Computed values

Task: estimate the HSE06 result for a rhodium-on-zinc substitution (Rh_{Zn}) in tetragonal ordered Mg0.5Zn0.5Se in P-4m2 (chemically ordered alloy).
Answer: distance from the Rh atom to its nearest neighbour, Se (charge +1) 2.41 Å, displacement of the Rh atom from the lattice site (charge +1) 0.01 Å, distance from the Rh atom to its nearest neighbour, Se (charge 0) 2.50 Å, displacement of the Rh atom from the lattice site (charge 0) 0.01 Å, distance from the Rh atom to its nearest neighbour, Se (charge -1) 2.50 Å and displacement of the Rh atom from the lattice site (charge -1) 0.35 Å